DFT results

HfZr2Ti2N5 (Immm), neutral zirconium vacancy, 50-atom cell
functional: AM05
density of states within about 0.4 eV of the Fermi level: 0.362 states/eV per atom

CaCuO2 (Cmmm), neutral copper vacancy (10-fold site), 32-atom cell
functional: r2SCAN+D4
density of states within about 0.4 eV of the Fermi level: 0.268 states/eV per atom

CaCu2AlS4 (I-42m), Ga substituting for Al, 1 in 4
functional: HSE06
density of states within about 0.4 eV of the Fermi level: 0.286 states/eV per atom

SrMg4Pd2 (P4_2/mnm), nickel on the palladium site, 1 in 8
functional: r2SCAN
density of states within about 0.4 eV of the Fermi level: 0.411 states/eV per atom